Within ωB97X-D3(BJ), the gas-phase ligand exchange Mo(CH2CHCH2)Cp(CO)2 + Si2H6 → MoHCp(CO)2 + CH2CHCH2SiH2SiH3 is found to have a molar activation entropy from infinitely separated reactants along the singlet reaction path at 1 bar and 298 K of -170.4 J/(mol K) and a ΔZPE‡ (singlet, relative to separated reactants) of 2.6 kJ mol⁻¹.

Within r2SCAN, an O atom (bonded to 1 Ga and 2 Zn; to 1 In, 1 Ga and 2 Zn without the defect; 2.61 Å from the defect) at an O vacancy holding one H (charge -1; as H on metal; the missing O was bonded to 1 Ga and 2 Zn; nearest metals Ga at 1.8 Å, Zn at 2.1 Å, Zn at 2.6 Å, In at 2.9 Å and Ga at 3.1 Å) in a-InGaZnO4 at a low density of 5.53 g/cm³ (remark: such values missed their lab check; a learned potential made the glass; the structure isn't a minimum in HSE06; it may ionize in a larger cell; metals trap two of the electrons, and in HSE06 such forms are almost never as stable as charge +1; includes a lasting rearrangement of the glass) is found to have a ¹⁷O C_Q of 4.28 MHz and an electric field gradient asymmetry parameter of 0.45.

Within ωB97M-V//ωB97X-D3(BJ), the splitting of a free WCl3Br molecule into neutral WCl3 and Br fragments (remark: not checked against measurements) is found to have a BDE at 0 K of 3.10 eV.

Within transition-state theory on HSE06-D3(BJ) on r2SCAN+rVV10 geometries, a single He atom interacting with a perfect free-standing monolayer of 1H-MoS2 (remark: not checked against measurements; rough, by a factor of ten or more; no tunnelling) is found to have a common logarithm of the passage rate in s⁻¹ through one opening from gas at 1 bar and 25 °C of -83.7 and a common logarithm of the passage rate in s⁻¹ through one opening from gas at 1 bar and 400 °C of -33.4.